Task: estimate the r2SCAN+rVV10 result for yttrium silver antimonide (Y2AgSb4) (P-4m2, no. 115).
Answer: ε_1 at 633 nm -0.45 and imaginary part of the dielectric function at 633 nm 9.8

Q: What does r²SCAN give for CaSc2Ga4 (Immm)?
A: The ε_1 at 633 nm is -2.3 and the imaginary part of the dielectric function at 633 nm is 16.

Q: What does r²SCAN give for yttrium nickel zinc arsenide (Y2Ni4ZnAs3) (P-4m2, no. 115)?
A: The ε_1 at 633 nm is 1.3 and the imaginary part of the dielectric function at 633 nm is 12.

Task: estimate the r²SCAN result for ScHfAg (C2/m).
Answer: ε_1 at 633 nm -5.5 and imaginary part of the dielectric function at 633 nm 22

Task: estimate the r²SCAN result for Ba4Pd3Pt (Pmm2).
Answer: ε_1 at 633 nm 4.0 and imaginary part of the dielectric function at 633 nm 11

Q: What does r²SCAN give for Ti2Ni2PdPtAl2 (P-4m2)?
A: The ε_1 at 633 nm is 7.8 and the imaginary part of the dielectric function at 633 nm is 14.

Task: estimate the r²SCAN result for the Hf-Pd compound Hf3Pd5 (P4/mmm, no. 123).
Answer: ε_1 at 633 nm 4.2 and imaginary part of the dielectric function at 633 nm 8.1

Task: estimate the r²SCAN result for the Y-Pt-Au compound YPtAu (Cmcm, no. 63).
Answer: ε_1 at 633 nm 4.3 and imaginary part of the dielectric function at 633 nm 13

Task: estimate the r²SCAN result for BaPdSi2 (Pmmn).
Answer: ε_1 at 633 nm 5.7 and imaginary part of the dielectric function at 633 nm 12

Q: What does r²SCAN give for Hf2CoCuGe2 (P3m1)?
A: The ε_1 at 633 nm is 14 and the imaginary part of the dielectric function at 633 nm is 23.

Task: estimate the r²SCAN result for yttrium ruthenium boride (YRu2B2) (I4/mmm, no. 139).
Answer: ε_1 at 633 nm 6.7 and imaginary part of the dielectric function at 633 nm 11

Task: estimate the r²SCAN result for the Nb-Cr-Ru compound Nb3CrRu2 (Cmmm, no. 65).
Answer: ε_1 at 633 nm 6.3 and imaginary part of the dielectric function at 633 nm 43

Task: estimate the r²SCAN result for the Sc-Zr-Ru compound ScZrRu (Ima2, no. 46).
Answer: ε_1 at 633 nm -1.6 and imaginary part of the dielectric function at 633 nm 19

Task: estimate the r²SCAN result for the Sr-Ag-Au compound Sr2AgAu (Pmc21, no. 26).
Answer: ε_1 at 633 nm -6.5 and imaginary part of the dielectric function at 633 nm 9.3

Task: estimate the r²SCAN result for CaY5In6 (Immm).
Answer: ε_1 at 633 nm -0.92 and imaginary part of the dielectric function at 633 nm 26

Q: What does r²SCAN give for the Ru-Cu-Al compound RuCuAl (Cmmm, no. 65)?
A: The ε_1 at 633 nm is -0.15 and the imaginary part of the dielectric function at 633 nm is 24.

Task: estimate the r²SCAN result for Mg2Ir4In2B (I4/mmm).
Answer: ε_1 at 633 nm 1.3 and imaginary part of the dielectric function at 633 nm 16

Task: estimate the r²SCAN result for the La-Pt-In compound LaPt3In3 (P63/m, no. 176).
Answer: ε_1 at 633 nm -4.4 and imaginary part of the dielectric function at 633 nm 15

Q: What does r²SCAN give for the Sc-Mg-Ni compound Sc5MgNi4 (P4/mmm, no. 123)?
A: The ε_1 at 633 nm is -0.71 and the imaginary part of the dielectric function at 633 nm is 9.7.

Q: What does r²SCAN give for the Sr-Hf-Zr-Ir compound SrHfZrIr2 (I-4m2, no. 119)?
A: The ε_1 at 633 nm is 5.0 and the imaginary part of the dielectric function at 633 nm is 15.

Task: estimate the r²SCAN result for the Ti-Pt-Cu-Zn compound TiPtCuZn (F-43m, no. 216).
Answer: ε_1 at 633 nm -0.75 and imaginary part of the dielectric function at 633 nm 19

Task: estimate the r²SCAN result for the Co-Ru compound Co7Ru (Fm-3m, no. 225).
Answer: ε_1 at 633 nm -8.1 and imaginary part of the dielectric function at 633 nm 26

Q: What does r²SCAN give for manganese iridium silicide (Mn2IrSi) (F-43m, no. 216)?
A: The ε_1 at 633 nm is 8.3 and the imaginary part of the dielectric function at 633 nm is 17.

Q: What does r²SCAN give for Ba2Pt6BSb (R-3m, no. 166)?
A: The ε_1 at 633 nm is -2.1 and the imaginary part of the dielectric function at 633 nm is 18.